First-principles data

When the (10-10) surface plane of trigonal Sn2AgNi in #164 (no spin) is calculated with DFT-r2SCAN, the E_vac − EF is 4.4 eV.